Simulation summary

According to r²SCAN, trigonal ordered Sn0.125Ge0.25Si0.625 (space group P3m1) has a V/N of 22.3 Å^3/atom.